Calculated properties

Task: estimate the HSE06+D3 result for malayaite (CaO5SiSn).
Answer: high-frequency dielectric constant ε∞ 3.10

Q: What does r2SCAN+U with independent particles and HSE06's gap give for cubic YIG (space group Ia-3d) (after r2SCAN+U structural relaxation)?
A: The high-frequency dielectric constant ε∞ is 4.38.
Experiment gives it an electronic permittivity of 4.84 (garnet).

Q: What does HSE06 give for double perovskite AlCa2NbO6?
A: The high-frequency dielectric constant ε∞ is 3.99.

Q: What does r2SCAN with independent particles and G0W0's gap give for LiH (space group Fm-3m) (on the r2SCAN structure)?
A: The high-frequency dielectric constant ε∞ is 3.20.
As measured, it has an electronic permittivity of 3.6 (low temperature).